* Sn3Ag5PdCo3 [No. 156]: GGA-PBE magnetic moment 0.35 μB/atom
* Mg4S3Te [No. 156]: GGA-PBEsol calculated minimum vertical band gap 1.306 eV